Task: estimate the r2SCAN result for the (110) surface of AuSbTe in C2/c, no. 15 (12.6 Å thin film).
Answer: E_vac − E_VBM 4.86 eV

Q: What does TM give for the (111) surface of vacancy-ordered double perovskite Rb2HfCl6 in Fm-3m (17.5 Å film)?
A: The E_vac − E_VBM is 6.97 eV.

Task: estimate the r²SCAN+rVV10 result for a 2D sheet of SrPb2O2Cl2 in C2/m, no. 12 (2 layers thick).
Answer: E_vac − E_VBM 6.28 eV

Q: What does rev-vdW-DF2 give for the (11-20) surface of SrHgPb in P63mc, no. 186 (5.0 Å thin film)?
A: The E_vac − E_VBM is 3.47 eV.

Task: estimate the rVV10 result for a sheet of TiSnS3Se in Pm (2 layers) (remark: doubtful).
Answer: E_vac − E_VBM 6.19 eV

Task: estimate the r2SCAN result for the (110) surface of BaAg2SiSe2Te2 in Fmm2, no. 42 (14.5 Å thin film).
Answer: E_vac − E_VBM 5.05 eV

Task: estimate the r2SCAN result for the (001) surface of Ca2MgO3 in Immm (4.9 Å film).
Answer: E_vac − E_VBM 3.16 eV

Q: What does PBEsol+D3(BJ) give for the (010) surface of LiCNS in Pnma (5.4 Å film) (remark: doubtful: the cells may differ in a second way, such as a distortion that only some of them made, so their differences needn't come from the stated change)?
A: The E_vac − E_VBM is 6.22 eV.

Task: estimate the HLE17 result for the (100) surface of GaAl4PAs4 in Imm2, no. 44 (4.0 Å thin film).
Answer: E_vac − E_VBM 6.96 eV

Task: estimate the r²SCAN+SOC result for the (100) surface of AgBiSTe in P4/nmm, no. 129 (4.7 Å thin film).
Answer: E_vac − E_VBM 5.07 eV

Q: What does optPBE-vdW give for the (10-11) surface of MgZn2N2 in P-3m1 (10.2 Å film)?
A: The E_vac − E_VBM is 3.95 eV.

Q: What does mBEEF give for a (10-10) film of Rb2AgRhCl6 (about 12 Å thick (on the ordered crystal's own axes))?
A: The E_vac − E_VBM is 5.35 eV.

Q: What does N12-SX give for the (010) surface of Rb2TiBr4I2 in C2/m (7.5 Å film)?
A: The E_vac − E_VBM is 6.68 eV.

Q: What does HISS give for the (110) surface of BaCuBi in I41md, no. 109 (5.0 Å thin film)?
A: The E_vac − E_VBM is 3.85 eV.

Task: estimate the r2SCAN result for the (11-20) surface of ZnNbF6 in R-3, no. 148 (10.5 Å thin film).
Answer: E_vac − E_VBM 4.11 eV

Q: What does PBEsol give for sulfur at the tellurium position (site 1 of 3) in a sheet of WMoSeTe3 (substitution level 1/18) (remark: doubtful)?
A: The E_vac − E_VBM is 5.02 eV.

Q: What does PBEsol give for the (010) surface of BaO6Br2 in C2/c (8.1 Å film)?
A: The E_vac − E_VBM is 6.97 eV.

Q: What does r2SCAN give for the (010) surface of Ba2ZnSn in P21/m (7.2 Å film)?
A: The E_vac − E_VBM is 2.73 eV.

Task: estimate the r²SCAN+D4 result for the (10-10) surface of MgCd3Zn2S6 in P31m, no. 157 (6.0 Å thin film).
Answer: E_vac − E_VBM 6.50 eV

Q: What does HSE06 give for the (010) surface of CuVO3 in Cm, no. 8 (6.3 Å thin film)?
A: The E_vac − E_VBM is 5.40 eV.

Task: estimate the PBEsol result for the (110) surface of CaPtAs in Pmc21 (7.8 Å film).
Answer: E_vac − E_VBM 3.44 eV

Task: estimate the r2SCAN result for the (010) surface of Na5Cl4Br in C2/m, no. 12 (4.0 Å thin film).
Answer: E_vac − E_VBM 6.64 eV

Q: What does r2SCAN give for the (100) surface of RbCuCl3 (rubidium copper trichloride) in I4/mmm, no. 139 (13.6 Å thin film)?
A: The E_vac − E_VBM is 6.40 eV.

Task: estimate the PBEsol+D3(BJ) result for the (010) surface of LuBiO4 in C2/c, no. 15 (5.5 Å thin film).
Answer: E_vac − E_VBM 6.83 eV

Task: estimate the r²SCAN+D3(BJ)-ATM result for the (100) surface of K2RuCl4Br2 in I4/mmm, no. 139 (10.4 Å thin film).
Answer: E_vac − E_VBM 6.12 eV

Q: What does LDA give for the (11-20) surface of KCuTe in P63/mmc, no. 194 (4.4 Å thin film)?
A: The E_vac − E_VBM is 4.03 eV.

Q: What does r2SCAN give for the (110) surface of half-Heusler LiGaSi (4.1 Å thin film)?
A: The E_vac − E_VBM is 3.35 eV.

Task: estimate the r2SCAN result for the (111) surface of Cs2UBr6 (cesium hexabromouranate(IV)) in Fm-3m, no. 225 (19.1 Å thin film) (remark: doubtful: the run may have ended in a false, metastable or unconverged electronic or spin state).
Answer: E_vac − E_VBM 4.64 eV

Task: estimate the r2SCAN result for the (010) surface of LaMoO4 in C2/c (11.4 Å film).
Answer: E_vac − E_VBM 3.57 eV

Q: What does r²SCAN+SOC give for the (11-20) surface of Ga3NPSb in P3m1, no. 156 (5.6 Å thin film)?
A: The E_vac − E_VBM is 5.03 eV.

Task: estimate the PBEsol result for the (100) surface of AgAs2 in P21/c, no. 14 (11.7 Å thin film).
Answer: E_vac − E_VBM 4.36 eV

Q: What does r2SCAN give for the (110) surface of B1 zinc(II) oxide (9.1 Å thin film)?
A: The E_vac − E_VBM is 5.28 eV.
As measured, ZnO (P63mc) has an ionisation energy of 7.3 eV (n-type, photoelectric emission).